Computed values

IM3 in the aqueous-phase attack of H₃PO₄ on the Si-N bond of SiF₃-NHSiH₃ (Si₃N₄ cluster model), 1 further explicit water, etchant at 1 mol/L, associative path; at this point: adduct / B3LYP-D4/C-PCM / Si-N distance (bond to the leaving group): 1.938 Å
first intermediate in the aqueous cleavage of the Si-O bond of Si(OH)2-O in the ring Si(OH)2O(SiH2O)3 (a cluster model of SiO2) by H2PO4⁻, 3 further explicit waters, etchant at 1 mol/L, associative path; at this point: adduct / ωB97M-V/SMD//B3LYP-D4 / Si-O Wiberg bond order (bond to the leaving group): 0.65 / intrinsic atomic orbital charge on the central Si: 1.86 e / intrinsic atomic orbital charge on the leaving O: -1.01 e
HfZrO₄ [No. 7], N_O-Ta_Hf associate, polar orthorhombic phase, Hf and Zr in alternate (001) planes, charge -2, on the O site with 2 Hf at 2.13 to 2.25 Å and 2 Zr at 2.13 to 2.26 Å, atom: N with 1 Ta at 1.98 Å, 2 Zr at 2.15 to 2.21 Å and 1 Hf at 2.21 Å, part of the defect / HSE06 ΔSCF on r2SCAN geometries (remark: such values missed their lab check) / core-level N 1s binding-energy shift (relative to N on O's site at charge -1): 0.26 eV
Si₃H₈* dissociation into SiH₃SiHSiH₃* and H* on Si-terminated Mo₃Si(110) with 5.9 preadsorbed I atoms per nm², 1.35 nm² surface supercell / harmonic transition-state theory on rev-vdW-DF2 (remark: this method missed its lab check on clean surfaces' barriers; the layer rearranges into a higher form than its reference, and a lower one may exist) / log10 of the reaction probability per collision from the gas (300 °C, if the layer doesn't block it): -12.0
P-4m2 phase of GaAlAs₂ with magnesium substituted for 6.25% of its gallium atoms (6.8×10²⁰ dopants per cm³), chemically ordered alloy, periodic neutral impurities, r2SCAN lattice of the undoped host, spin-orbit coupling neglected / TASK on r2SCAN geometries (remark: the same calculation in HSE06 missed its lab check) / calculated change in the band gap on doping (between the host-like band edges): 0.013 eV
Si-terminated HfSi(210) (lattice constants b < c < a) with adsorbed Hf(CH₃O) / rev-vdW-DF2 / net Bader charge on the adsorbate: 0.28 e / work function change on adsorption (one adsorbate per 1.07 nm²): -0.91 eV / highest harmonic wavenumber of the adsorbate: 2994 cm-1
additional Y atom in organosilicate glass (SiCOH) containing one CH3 group for every three Si, net charge +1, Fermi energy at midgap, cell average over ground-state sites / r2SCAN+rVV10 on r2SCAN geometries (remark: not checked against measurements; the glass is a bond-switching model) / solution energy (against bulk Y): -1.08 eV / solution energy (against a free Y atom): -5.41 eV
Mg diffusion along the coincidence interface of Rh(111) with Si-terminated 3C-SiC(111), lattices matched 4:3 by surface cells, in-plane rotation 30°, SiC lattice strained to fit by 0.7% and 0.7% / RPBE (remark: the same calculation in r2SCAN missed its lab check; an idealized interface) / activation energy including any defect formation (along [-101]): 2.97 eV / activation energy including any defect formation (along [1-21]): 2.97 eV / activation energy in the easiest direction minus the bulk's: -0.35 eV / activation energy in the easiest direction minus the bulk's, plus the segregation energy: -0.62 eV
LaF₃ (0001), ligand transfer F* + SiHCl(CH3)2 → H* + SiFCl(CH3)2, which hands H to a top La atom (originally bonded to 9 F), surface unit cell of 1.33 nm² / transition-state theory on ωB97M-V//r2SCAN+rVV10 (remark: r2SCAN+rVV10 missed its lab check on barriers; a higher saddle may lie on the way; a lower path may exist; the barrier may be largely the molecule's release from another site; the products lie above the transition state; the saddle covers only a later part of the step) / log10 of the rate of crossing the barrier in s⁻¹ (from the gas at 1 Torr, per free site, 150 °C): -6.1 / log10 of the rate of crossing the barrier in s⁻¹ (from the gas at 1 Torr, per free site, 250 °C): -5.0 / log10 of the rate of crossing the barrier in s⁻¹ (from the gas at 1 Torr, per free site, 350 °C): -4.2 / log10 of the rate constant of crossing the barrier in s⁻¹ (from the adsorbed state, 150 °C): -0.8 / log10 of the rate constant of crossing the barrier in s⁻¹ (from the adsorbed state, 250 °C): 1.6 / log10 of the rate constant of crossing the barrier in s⁻¹ (from the adsorbed state, 350 °C): 3.2
NiSi₂ [No. 225], point defect Fᵢ, energetically preferred site, F with 8 Si and 6 Ni neighbors / r2SCAN (remark: rough, from a coarse k-mesh) / relaxation volume: 5.7 Å³
Si, Au_Si-Ge_Si associate, charge 0, spin 3/2, about C3v symmetry, nucleus: Au with 3 Si at 2.42 Å and 1 Ge at 2.52 Å, part of the defect and with the most spin / HSE06 (remark: transition-metal guests' couplings missed their lab check; the ground state is unsure; the orbital term is left out, and may be large) / isotropic ¹⁹⁷Au hyperfine coupling a: -42.5 MHz / axial ¹⁹⁷Au hyperfine coupling b (A∥ = a + 2b): -0.84 MHz
Lu₂Au₂In [No. 127] / RPBE (remark: not checked against measurements; the lattice has imaginary phonons at 295 K in one or more functionals) / squared Drude plasma energy (along a): 10.9 eV² / squared Drude plasma energy (along c): 31.1 eV²
reaction AlCl₃* → AlCl₂* + Cl* on Al-terminated RuAl(100) precovered with 5.6 Cl per nm², 1.07 nm² surface supercell / harmonic transition-state theory on rev-vdW-DF2 (remark: this method missed its lab check on clean surfaces' barriers; the saddle has no imaginary mode on a rigid slab; the search may have missed a lower arrangement of the layer; any barrier to entering the layer is left out; may be too fast, as any rise to the separated fragments isn't counted) / log10 of the reaction probability per collision from the gas (300 °C, if the layer doesn't block it): 0.0
α-quartz SiO₂, Ga_Si-Kᵢ associate, charge 0, atom: Ga with 4 O at 1.77 to 1.85 Å, part of the defect / PBEsol ΔSCF on r2SCAN geometries (remark: such values missed their lab check, which had only other elements) / core-level Ga 2p binding-energy shift (relative to Ga on Si's site at charge -1): 1.22 eV
bare Pd(111), surface Pd atom (bonded to 9 Pd, and to Si of the adsorbate; level with the adsorbate-free surface's top heavy atom; one of 2 alike) beside reacted SiH2I2 (split into SiH (on Pd), H (on Pd) and 2 × I (on Pd)), coverage 0.95 per nm² / r2SCAN ΔSCF on r2SCAN+rVV10 geometries (remark: its lab check passed, but had no case like this; other products may be lower) / core-level Pd 3d5/2 binding energy (from the Fermi level, calibrated to one measured line): 335.85 eV / core-level Pd 3d5/2 binding-energy shift (relative to the substrate's own line): 0.76 eV / initial-state part of the Pd 3d5/2 shift (relative to the substrate's own line): 0.21 eV / final-state (screening) part of the Pd 3d5/2 shift (relative to the substrate's own line): 0.55 eV
solid Cr(C10H21O)3O (C10H21O has SMILES CC(C)(C)C(C)([O-])C(C)(C)C), C2/c phase, molecular solid, 4 formula units in each primitive cell / rev-vdW-DF2 / density: 1.159 g/cm³ / lattice constant along the unique axis: 8.182 Å